DFT results

In2TiO5 (space group Pnma), carriers: electrons by HSE06 with spin-orbit coupling where it matters, over all directions → me* 0.33 m₀
Ca2Zr3O8 (space group C2/m) by r2SCAN → degree of cancellation of the positive thermal expansivity contribution by negative-γ phonon modes at room temperature (r2SCAN meta-GGA) 2 %, mean linear thermal expansion coefficient at room temperature within the full quasi-harmonic approximation (r2SCAN) 7.8 ×10⁻⁶ K⁻¹
CaGeTe2 (space group Pm) by r2SCAN+rVV10 → volumetric mass density 5.00 g cm⁻³, E_hull (compound itself excluded from the hull) 46 meV/atom, cohesive energy 3.76 eV per atom
CuGa2AsTe2 (space group I-4m2) by a fit to the RPA's screening (on r2SCAN's bands) → inverse screening length 1.18 Å⁻¹
Na2HfTe3 (space group C2/m), (021) surface by r2SCAN → surface energy per unit area 0.32 J/m2
RbIn2As2 (space group P6_3/mmc) by r2SCAN+rVV10 → total magnetic moment per atom 0.00 Bohr magnetons per atom
scandium disilicide (space group Cmmm) by r2SCAN → volumetric mass density 3.31 g cm⁻³, E_hull (compound itself excluded from the hull) 128 meV/atom, cohesive energy 4.91 eV per atom, N(EF) 0.31 per eV per atom
RbZn4P3 (space group P4/mmm), (001) surface by r2SCAN+rVV10 → surface energy per unit area 0.43 J/m2
Be3Si9B36C (space group R3m) by r2SCAN → calculated band gap 1.64 eV
rock-salt magnesium selenide (space group Fm-3m) by r2SCAN's bands fitted to HSE06's (with spin-orbit coupling) → Eg used (HSE06+SOC) 2.52 eV
Mn5Fe (space group Cmmm), (011) surface by r2SCAN → surface energy per unit area 2.10 J/m2
AgCdGaTe3 (space group I-42d), pair: Ag Cd by a learned potential, in random cells that it relaxed and DFT didn't → chemical ordering energy from an ML potential on its own optimized structures, without DFT reoptimization 24 meV/atom
Tl2Hg3Te4 (space group C2/c) by r2SCAN → r2SCAN electronic dielectric constant 12.97
Cs5Te3 (space group I4/m) by r2SCAN → volume per atom 49.7 Å³ per atom
AlGeTe (space group R-3m) by r2SCAN+rVV10 (remark: without LO-TO splitting) → ω_max(Γ) 405 cm⁻¹
Hf2FeSi2 (space group C2/m) by r2SCAN → E_form -0.75 eV per atom